DFT results

| Crystal | Symmetry | System | Functional | Remark | Minimum optical phonon frequency ω_min at the Γ point (imaginary modes negative) [1/cm] |
|---|---|---|---|---|---|
| Ta2Ag9Ni | P4/mmm, tetragonal | - | r²SCAN | doubtful | 53.29 |
| Sc4RhCo2Mg | R-3m | - | PET-OMat-S (machine-learned potential) | - | 112.8 |
| C8H7BrO2Ru | P-1, triclinic | P = 2 GPa | rVV10 | - | 49.04 |
| antifluorite Mg2Sn | Fm-3m, cubic | - | DFT-LDA | - | 197.2 |
| CH3N3O2S | P-1, triclinic | - | PET-MAD-S 1.6+D3(BJ) (machine-learned potential) | - | 55.56 |
| C2H6Cl5TaTe | Cmc21 | at 4 GPa | MACE-MPA-0+D3(BJ) (machine-learned potential) | - | 12.34 |
| alpha-SrSi2 | - | - | WC | - | 58.09 |
| CoAg3Sn4 | P-3m1, trigonal | - | GGA-PBEsol | - | 56.74 |
| NaLuTe2 | R-3m, rhombohedral | - | PET-OMAD-S+D3(BJ) (machine-learned potential) | - | 91.15 |
| Rh5Ni | P-3m1, trigonal | - | GGA-PBEsol | - | 73.57 |
| Ti5Cu7 | P-3m1, trigonal | - | EAM (force field) | - | 33.51 |
| LaRu2Zn2C | P4/mmm, tetragonal | - | HSE12 | - | 110.8 |